NiAg2Cu2Ir2 (P1) (P1 order with 68% unlike pairs) was studied in MACE-MPA-0 (machine-learned potential), where its compression modulus equals 158 GPa.

Within DFT (PBEsol), ScKSnS$_4$ (Imma, No. 74) is found to have a G$_H$ of 7.50 GPa, an E$_{Hill}$ of 21.44 GPa, a ν$_H$ of 0.430, a longitudinal sound speed in the polycrystalline material of 4.441 km/s, a polycrystalline transverse sound velocity of 1.559 km/s and a θ$_D$ from elastic constants of 179.3 K.

Within DFT (PBEsol), Fe$_5$Al (C2/m, No. 12) (FM state) is found to have a cell length a of 8.888 Å, a b lattice parameter of 2.841 Å, a unit-cell edge length c of 5.663 Å, a density of 7.503 g cm⁻³, a mean nearest-neighbour distance of 2.412 Å and a β angle of the conventional unit cell of 108.6 °.

Within HLE17, Pd$_4$Mn$_5$ (Immm, No. 71) (remark: not the ground state) is found to have a magnetization M of 2.41 μ_B/atom.

TiFe$_4$Zn (F-43m, No. 216) (under biaxial strain of -0.8% in the (110) plane) was studied in mBEEF (remark: doubtful), where its magnetization M equals 1.05 μ_B/atom.

Hf2OBr5 (I4/mmm) was studied in DFT (PBEsol), where its ΔH$_f$ equals -1.67 eV per atom.

Within SOGGA, Pd$_5$Ag$_2$Cu$_2$Sn$_3$ (Imm2, No. 44) is found to have a computed E$_{gap}$ of 0.00 eV.

FeRh2Ga3 (P4/mmm) was studied in DFT (PBEsol), where its frequency of the lowest Γ-point optical mode (negative values denote imaginary frequencies) equals 91.63 cm-1.